First-principles data

In-Zn-O in the amorphous phase (In:Zn at. ratio 1:5), Zn atom (bonded to 4 O; 3.07 Å from the defect) at interstitial H (charge +1; as a hydroxyl; nearest metals Zn at 2.3 Å, Zn at 2.4 Å, Zn at 2.5 Å, Zn at 2.6 Å and Zn at 3.1 Å) | DFT (r2SCAN) (remark: such values missed their lab check; a learned potential made the glass) | quadrupole coupling C_Q of ⁶⁷Zn 10.0 MHz | field-gradient asymmetry η 0.57
amorphous Ga-Zn oxide (Ga:Zn = 1:2), Zn atom (bonded to 4 O; 2.70 Å from the defect) at interstitial H (charge -1; as a hydroxyl; nearest metals Zn at 2.5 Å, Zn at 2.6 Å, Ga at 2.7 Å, Zn at 2.7 Å and Ga at 2.7 Å) | DFT (r2SCAN) (remark: such values missed their lab check; a learned potential made the glass; metals trap two of the electrons, and in HSE06 such forms are almost never as stable as charge +1; includes a lasting rearrangement of the glass) | quadrupole coupling C_Q of ⁶⁷Zn 28.3 MHz | field-gradient asymmetry η 0.67